* bixbyite In2O3 (Ia-3), Ga on In's site next to N on O's site, charge +3, spin 1, on the In site with 6 O at a mean 2.19 Å, about C1 symmetry, nucleus: In with 5 O at 2.09 to 2.17 Å, 2.87 Å from the atom with the most spin: HSE06 hybrid DFT (remark: the ground state is unsure; the isotropic part lacks core polarization) smallest-magnitude principal value of the ¹¹⁵In hyperfine tensor -14.3 MHz, indium-115 hyperfine tensor eigenvalue with the second-largest absolute value -21.3 MHz, largest-magnitude principal component of the indium-115 hyperfine interaction -22.0 MHz